DFT results

Task: estimate the PBEsol result for a single Ru adatom on two layers of pseudomorphic Ru on Rh(111) (remark: not checked against measurements; the added element's arrangement is assumed).
Answer: activation energy for adatom hopping along the easiest direction 0.598 eV

Q: What does PBEsol on HSE06 geometries give for the model's 9 O atoms bonded to two Ga and one In in the amorphous InGa3Zn2O8 in a stack of amorphous InGa3Zn2O8 with an amorphous HfO2 overlayer (remark: atoms' shifts narrowly missed their lab check; one small model of the interface)?
A: The mean initial-state O 1s binding energy shift relative to the average in the amorphous InGa3Zn2O8 interior is -0.09 eV, the lowest value of the initial-state O 1s core-level shift (CLS) with the mean line inside the a-InGa3Zn2O8 layer taken as zero is -0.84 eV and the highest initial-state O 1s binding energy shift with respect to the average inside the a-InGa3Zn2O8 is 0.69 eV.

Task: estimate the r²SCAN + defect scattering theory result for B_{i} in orthorhombic PtSi (No. 62) (remark: not checked against measurements; the crystal distorts easily, so it may depend on the cell; a host atom left its site as it relaxed; another form has nearly the same energy).
Answer: direction-averaged residual resistivity per atomic percent in the dilute limit 37.1 μΩ cm per at.%

Q: What does r²SCAN ΔSCF give for v_{In}–v_{P} in cubic InP (No. 216) (charge -2, atom: In with 3 P at 2.61 to 2.67 Å and 1 In at 3.15 Å, 2.1 Å from the defect) (remark: such values missed their lab check, which had only other elements; one k-point can split like atoms by about 0.3 eV)?
A: The In 3d XPS chemical shift relative to the defect-free host is -0.45 eV, the In 3d BE shift due to initial-state effects, relative to the perfect lattice is -0.29 eV and the final-state contribution to the In 3d core-level shift relative to the perfect crystal is -0.16 eV.

Q: What does ωB97M-V//PBE0-D3(BJ) give for the gas-phase reaction ZnCl2(py) → ZnCl2 + pyridine (py: pyridine) (remark: not checked against measurements)?
A: The BDE_298 is 105.4 kJ/mol, the reaction Gibbs free energy at 298 K and 1 bar is 62 kJ/mol, the reaction Gibbs free energy at 500 K and 1 bar is 31 kJ/mol and the reaction Gibbs free energy at 700 K and 1 bar is 1 kJ/mol.

Task: estimate the r²SCAN+rVV10//rev-vdW-DF2 result for the CH2CN* → CH2* + CN* step on the Ni-terminated (100) facet of δ-Ni2Si, indexed with b < a < c (remark: the same calculation in rev-vdW-DF2 missed its lab check).
Answer: activation energy from the adsorbed reactant 1.00 eV

Task: estimate the PBE0-D3(BJ)//ωB97X-D3(BJ) result for the gas-phase ion-pair formation e⁻ + InCpCl2 → InCl2⁻ + Cp⁺ + e⁻ (remark: not checked against measurements).
Answer: 0 K thermochemical limit for the reaction 7.16 eV

Q: What does r²SCAN+rVV10 give for pseudomorphic Al on Ta(100) (1 monolayer)?
A: The work function (WF) is 3.84 eV, the shortest bond from the contact layer to a substrate Ta atom is 2.73 Å, the mean Bader charge per first-layer atom is 0.08 e and the magnitude of the topmost atomic layer's Hirshfeld magnetic moment per atom (spin only) is 0.00 μ_B.

Q: What does ωB97M-V/SMD//B3LYP-D4 give for the intermediate for Ga-O bond breaking in aqueous HF etching of Ga2O3 (cluster model Ga(OH)F(H2O)-OGa(OH)2(H2O)) (3 further explicit waters, etchant at 1 mol/L, a path on which the metal first binds the new group; at this point: with the bond whole and a new group other than water on the metal)?
A: The Wiberg bond index of the Ga–O bond to the leaving group is 0.40, the partial charge on the central Ga from IAO population analysis is 1.37 e and the IAO charge on the leaving O is -0.83 e.

Q: What does ωB97M-V//ωB97X-D3(BJ) give for the appearance of O⁺ from gaseous AsOF under electron impact (co-products: AsF + 2 e⁻) (remark: not checked against measurements)?
A: The 0 K thermochemical limit for the reaction is 19.25 eV.

Task: estimate the transition-state theory on rev-vdW-DF2//r²SCAN+rVV10 result for diethylzinc adsorbed on a full inhibitor layer of (dimethylamino)trimethylsilane (bound by SiMe3(NMe2) → SiC5H14N* + ½ H2; 2.0 per nm²), less one molecule per cell, on bare Mo(110) (1.54 nm² cell) (remark: not checked against measurements; with estimated vibrations).
Answer: Arrhenius desorption activation energy of the intact molecule at 250 °C 1.73 eV, log10 of the rate constant for non-dissociative desorption in s⁻¹ at 150 °C -2.8, log10 of the rate constant for non-dissociative desorption in s⁻¹ at 250 °C 1.1 and log10 of the rate constant for non-dissociative desorption in s⁻¹ at 350 °C 3.8

Task: estimate the PBEsol on r²SCAN+rVV10 geometries result for anatase TiO2 with 1 La for Ti and 1 Ta for Ti in 8 formula units (lowest arrangement found, stress-free, space group P1, the ideal anatase cell's axes a ≤ b) (remark: not checked against measurements).
Answer: average tantalum Born charge along a 8.74 e, ⟨Z*_bb⟩ of Ta 7.07 e, mean tantalum Born dynamical charge along c 7.20 e, average oxygen Born charge along a -3.06 e, ⟨Z*_bb⟩ of O -3.00 e and mean oxygen Born dynamical charge along c -2.70 e

Q: What does PBEsol on HSE06 geometries give for P on Si's site next to P on Si's site in beta-Si3N4 (P63/m) (charge +1, spin 1/2, about C1 symmetry, nucleus: Si with 4 N at 1.73 to 1.76 Å, 2.94 Å from the atom with the most spin) (remark: this charge is never the stable one)?
A: The net unpaired spin inside the atomic Voronoi polyhedron is 0.006 electrons.

Q: What does optB88-vdW//rev-vdW-DF2 give for the reaction Al(acac)I2* → Al(acac)I* + I* on Al/Sc-terminated Al3Sc(111) (acac: acetylacetonate) (remark: this method puts whole depositions too far uphill)?
A: The reaction energy with each species adsorbed separately is -0.03 eV.

Q: What does PBEsol ΔSCF on r²SCAN+rVV10 geometries give for a surface Ti atom (bonded to 5 N, and to F of the adsorbate; 0.1 Å below the adsorbate-free surface's top heavy atom; one of 2 alike) beside intact adsorbed hexafluorobutadiene on TiN(100) (clean surface) (coverage 0.86 per nm²) (remark: its lab check passed, but had no case like this; partly dissociated, with a bond stretched by over 18%; at best metastable, as a reacted form is lower)?
A: The Ti 2p3/2 core-level shift with respect to the substrate line is 0.26 eV.

Task: estimate the PBE0-D3(BJ)//ωB97X-D3(BJ) result for the formation of the Ru(O)H2⁺/O⁻ ion pair (cation rearranged) in electron collisions with free RuO2H2 molecules (remark: not checked against measurements).
Answer: 0 K thermochemical limit for the reaction 11.70 eV

Q: What does DD-PBE0 on HSE06 geometries give for P_{Si} in sinoite (Si2N2O) (charge -2, spin 1/2, about C1 symmetry, nucleus: Si with 1 O at 1.62 Å and 3 N at 1.72 to 1.74 Å, 2.74 Å from the atom with the most spin) (remark: this charge is never the stable one)?
A: The net unpaired spin inside the atomic Voronoi polyhedron is 0.006 electrons.

Q: What does RPBE//r²SCAN+rVV10 give for the reaction HCl(g) → Cl(surface) + 1/2 H2(g) on initially bare Si(100), with buckled dimers (p(2×2)), after adsorbing 6.8 Cl per nm² (1.18 nm² cell) (remark: r2SCAN+rVV10 missed its lab check on metals)?
A: The coverage-averaged reaction energy, 0 → this coverage is -1.45 eV.

Q: What does r²SCAN+rVV10 give for the reaction C2H5S* → C2H4 + SH* at a full inhibitor layer of ethanethiol (bound by EtSH → C2H5S* + ½ H2; 6.1 per nm²) on bare Cu(111) (1.48 nm² cell)?
A: The H–S bond length of the newly formed bond in the product is 1.36 Å.

Q: What does r²SCAN give for diffusive transport of copper along the Σ3[1-10](112) symmetric tilt GB in aluminum (fcc) (remark: this method missed its lab check)?
A: The E_segr vs the solute in its ground-state site in bulk Al (<0 = bound) is -0.23 eV.

Task: estimate the ωB97M-V//ωB97X-D3(BJ) result for the gas-phase reaction NbOBr3⁻ → NbBr3 + O⁻ (remark: not checked against measurements; unsure, as CCSD(T) disagrees).
Answer: dissociation energy D_0 8.35 eV

Task: estimate the r²SCAN+rVV10 result for the reaction MoOF4 → MoOF3* + F* (opening one of the surface's Si-O bonds) on methyl-terminated amorphous SiO2 with residual OH (2.8 Si-CH3 and 1.4 OH per nm²), a model of SiOCH (1.45 nm² cell) (remark: one patch of a glass that a learned potential made; the slab may have a lower form).
Answer: d_TS(Mo–O) of the bond formed in the reaction 1.94 Å, d_TS(F–Si) of the bond formed in the reaction 1.66 Å, Mo–F separation at the saddle point for the bond that breaks 2.44 Å, O–Si separation at the saddle point for the bond that breaks 2.03 Å and lower bound on the imaginary frequency along the reaction coordinate at the transition state 44 1/cm

Task: estimate the rev-vdW-DF2//r²SCAN+rVV10 result for pyridine adsorbed on AlN(0001), with NH2 on three in four of the top Al atoms and NH3 on the rest (coverage 1.00 per nm², intact) (remark: not checked against measurements; the slab has an unscreened polarization field).
Answer: adsorption energy (negative if bound) -0.44 eV

Task: estimate the r²SCAN result for a Zn atom (bonded to 4 O at 1.91 to 2.10 Å) in a-InGaZnO (In:Ga:Zn = 1:1:2) (defect-free, quenched sample 1) (remark: such values missed their lab check; a learned potential made the glass).
Answer: ⁶⁷Zn NQCC (C_Q) 23.5 MHz and electric-field-gradient (EFG) asymmetry η 0.43